Task: estimate the r2SCAN result for Ti2Se3 (10-11) in R-3c (film 5.2 angstroms in thickness).
Answer: calculated lowest direct bandgap 0.329 eV

Q: What does HSE06 give for the (100) surface of ScSbTe in I4/mmm (4.1 Å film)?
A: The calculated lowest direct bandgap is 1.301 eV.

Task: estimate the PBEsol result for Be2MgZn5S8 in Amm2 (remark: doubtful: it relaxed to a cell whose proportions differ from the given one's by over 8%).
Answer: average volume per atom 18.2 Å³ per atom

Task: estimate the LDA result for AgRuZrSc (110) in P4mm (film 4.5 angstroms in thickness).
Answer: E_vac − E_F 3.89 eV

Q: What does PBEsol give for YMg2Sr in P4/mmm?
A: The density of states within about 0.2 eV of the Fermi energy is 1.064 states/eV per atom, the ⟨v_F⟩ is 2.628 10⁵ m/s, the G_VRH is 16.22 GPa, the Young's modulus (Voigt–Reuss–Hill average) is 41.15 GPa, the c11 is 38.48 GPa and the c12 is 26.80 GPa.

Task: estimate the HISS result for substitutional niobium on the hafnium site (Nb_Hf) in a sheet of HfS2 (hafnium disulphide) (1-in-16 replacement) (remark: doubtful).
Answer: VBM depth below vacuum 6.74 eV

Task: estimate the HISS result for the (110) surface of CoPd4Al5 in P4/mmm (6.3 Å film).
Answer: calculated energy gap 0.00 eV

Task: estimate the LDA result for a neutral chlorine-site vacancy (V_Cl) (site 2 of 2) in LaNa2KCl6 in R3 (30 atoms/cell) (remark: doubtful: the moment doesn't fit the electron count, so bands are partly filled on this k-mesh).
Answer: net μ_spin per cell 0.783 μB and highest spin moment of any atom 0.458 μB

Task: estimate the HSE06 result for SnAg2SSe2 (010) in Cmc21 (film 7.2 angstroms in thickness).
Answer: average nearest-neighbor distance ⟨d_NN⟩ 2.516 Å, distance between the top and bottom atomic planes of the slab 5.231 Å and minimum distance between any two atoms 2.470 Å

Q: What does PET-OMAD-S (machine-learned potential) give for Zn substituting for Si (8-fold site) in CaNi4Si6 in I-42m (1 in 18)?
A: The substitutional energy is -0.20 eV.

Task: estimate the OFR2 result for the neutral hydrogen interstitial (H_i) in IrLaGe in P63/mmc (24-atom supercell, elemental reference states) (remark: doubtful: it includes the strain energy of another functional's geometry).
Answer: E_form -0.37 eV

Q: What does HSE06 give for substitutional cobalt on the silver site (Co_Ag) in NiAgTe2 in R-3m (1-in-7 replacement)?
A: The density of states within about 0.4 eV of the Fermi energy is 0.348 states/eV per atom.

Q: What does r²SCAN+SOC give for Au2Sb in P63/mmc?
A: The calculated energy gap is 0.00 eV.

Task: estimate the vdW-DF-C09 result for substitutional arsenic on the silicon site (As_Si) in WSi in P4/nmm (1-in-16 replacement) (remark: doubtful: it includes the strain energy of another functional's geometry).
Answer: substitutional energy 0.97 eV

Q: What does PBEsol give for RaPtBr6 in R-3m?
A: The hole effective mass m_h* harmonically averaged over directions is 1.200 m0.

Task: estimate the HISS result for BiOsSe (010) in P21/c (film 6.4 angstroms in thickness).
Answer: conduction band minimum below the vacuum level 4.31 eV

Task: estimate the HISS result for CaCs2ClI3 (010) in Immm (film 12.1 angstroms in thickness).
Answer: VBM depth below vacuum 6.60 eV

Q: What does r²SCAN+D3(BJ)-ATM give for substitutional cadmium on the germanium site (Cd_Ge) in Y5Ge3 in P63/mcm (1-in-12 replacement)?
A: The density of states within about 0.4 eV of the Fermi energy is 0.584 states/eV per atom.

Task: estimate the PBEsol result for CoAu3Cu2Sn6 in C2/m.
Answer: frequency of the lowest Γ-point optical mode (negative values denote imaginary frequencies) 37.37 cm-1

Task: estimate the r2SCAN result for a (0001) thin film of Cu4Co (thickness ≈ 10 Å, indexed as {111} in the underlying cubic cell).
Answer: density of states within about 0.2 eV of the Fermi energy 0.397 states/eV per atom, spin polarization around the Fermi energy -24.23 % and highest spin moment of any atom 1.906 μB

Task: estimate the r2SCAN result for a neutral O vacancy (site 5 of 5) in Sr3CaFe4O12 in Amm2 (40-atom cell).
Answer: density of states within about 0.4 eV of the Fermi energy 0.186 states/eV per atom, spin polarization around the Fermi energy 1.24 %, net μ_spin per cell 33.07 μB and highest spin moment of any atom 3.451 μB

Q: What does PET-MAD-S 1.6 (machine-learned potential) give for In4S3Se3 in C2?
A: The G_VRH is 20.02 GPa, the Young's modulus (Voigt–Reuss–Hill average) is 54.93 GPa, the polycrystalline Poisson's ratio ν (Hill average) is 0.372, the aggregate compressional wave velocity V_P is 4.228 km s⁻¹, the S-wave velocity of the polycrystalline material is 1.911 km s⁻¹ and the elastic Debye temperature θ_D is 222.4 K.

Task: estimate the PET-OMAD-S+D3(BJ) (machine-learned potential) result for a two-dimensional (2D) nanosheet of SbAsTe3 in Pnma (number of layers: 1).
Answer: E_f 0.15 eV per atom

Task: estimate the r2SCAN result for Mo3Al8 in C2/m.
Answer: a 9.174 Å, b-axis lattice constant 3.632 Å, c lattice constant 10.03 Å and interaxial angle β in the conventional cell 100.9 deg

Q: What does LAK give for Co4CN in Fdd2?
A: The density of states within about 0.4 eV of the Fermi energy is 0.896 states/eV per atom.

Task: estimate the r²SCAN+SOC result for Ga substituting for Ir in CaIrO3 in P6322 (1 in 6).
Answer: density of states within about 0.4 eV of the Fermi energy 0.370 states/eV per atom

Q: What does LDA give for substitutional tungsten on the titanium site (W_Ti) in Pt6TiMg in P4/mmm (1-in-4 replacement)?
A: The density of states within about 0.4 eV of the Fermi energy is 0.542 states/eV per atom.

Task: estimate the PBEsol result for a neutral phosphorus-site vacancy (V_P) (3-fold site) in Ni3La2P4 in P-4m2 (36-atom supercell, elemental reference states).
Answer: E_form 2.28 eV

Task: estimate the rMS-RPBEl result for CsNaPtAs2 in Cmcm (remark: doubtful).
Answer: electron effective mass m* 0.29 m0

Q: What does r2SCAN give for a neutral O interstitial in Ti2PtAl3 in Imma (24-atom cell)?
A: The density of states within about 0.4 eV of the Fermi energy is 0.595 states/eV per atom.

Task: estimate the PBEsol result for Sc6Al2O in Fm-3m.
Answer: polycrystalline Poisson's ratio ν (Hill average) 0.240, aggregate compressional wave velocity V_P 6.781 km s⁻¹, S-wave velocity of the polycrystalline material 3.966 km s⁻¹ and elastic Debye temperature θ_D 494.3 K

Q: What does r2SCAN give for Al4N2PAs in Cm?
A: The calculated energy gap is 0.00 eV.